Simulation summary

- C8H10I2 (C2/c, monoclinic): r2SCAN+rVV10 computed least direct gap with spin-orbit coupling 3.57 eV
- Cs3Pm2YS6 (C2/m, monoclinic): r2SCAN+rVV10 shifted to the HSE06 gap refractive index at 589 nm (perpendicular to the ab plane) 2.22, refractive index at 589 nm (along b) 2.31, refractive index at 589 nm (along a) 2.31
- La2YNi4Ga2 (C2/m): DFT-r2SCAN states at the Fermi level per eV per atom of its element (La 5d) 0.66, states at the Fermi level per eV per atom of its element (La 4f) 0.072, states at the Fermi level per eV per atom of its element (Y 4d) 0.55, states at the Fermi level per eV per atom of its element (Ni 3d) 0.47, states at the Fermi level per eV per atom of its element (Ga 4s) 0.030, states at the Fermi level per eV per atom of its element (Ga 4p) 0.47
- Pd4BiAs (P2_1/m, monoclinic): DFT-r2SCAN mean Bader basin volume (Pd) 17.0 Å³, mean Bader basin volume (Bi) 21.9 Å³, mean Bader basin volume (As) 14.4 Å³
- C9H10N2 (P2_1, monoclinic): r2SCAN+rVV10 energy of formation 0.0 eV per atom
- NaTl2GdF6 (I4/m): DFT-r2SCAN effective density of valence states at 300 K 5.3e+20 per cm³, distance to the next valence band of its spin 0.00 eV, distance to the valence top of the other spin 0.01 eV
- Ag6InAl (P4/mmm, tetragonal): DFT-r2SCAN nearest neighbours (Ag–Ag) 2.84 Å, nearest neighbours (Ag–Al) 2.84 Å, nearest neighbours (Ag–In) 2.95 Å
- Ca2IrSi3 (Fmmm, orthorhombic): DFT-r2SCAN wavelength (dip in reflectance) 480 nm, reflectance (dip in reflectance) 35 %